Simulation summary

Crystal	Space group	Theory	Remark	Result
Ru2 Zn3	P4132	SevenNet-l3i5 (machine-learned potential)	-	bulk modulus 126 GPa
As2 Ge1 O1 Si1	P21	SevenNet-l3i5 (machine-learned potential)	doubtful: it relaxed to a cell whose proportions differ from the given one's by over 8%; without LO-TO splitting	top optical phonon 799 cm⁻¹